Computed values

We ran r2SCAN on Ag1 Mn1 S4 Ta1 (space group Imma) and found that its largest local spin moment inside an integration sphere is 4.13 Bohr magnetons, its mean spin-splitting energy over the uppermost 1 eV of the occupied bands is 0.126 eV, its mean spin splitting ⟨ΔE_s⟩ of the empty bands (lowest 1 eV) is 0.090 eV, its maximum current spin polarization is 48 % and its energy of the most stable non-altermagnetic spin configuration with respect to the most stable altermagnetic one is 2.9 meV per magnetic atom.
When Co2 Ge3 Y3 (space group Cmcm) is calculated with r2SCAN, the largest local spin moment inside an integration sphere is 1.32 Bohr magnetons and the energy of the most stable non-altermagnetic spin configuration with respect to the most stable altermagnetic one is -41 meV per magnetic atom.
When Lu5 O12 Re2 (space group C2/m) is calculated with r2SCAN, the largest local spin moment inside an integration sphere is 0.23 Bohr magnetons.
We ran r2SCAN+U on Bi1 K4 O12 Pu3 (space group P-1) and found that its largest local spin moment inside an integration sphere is 2.72 Bohr magnetons.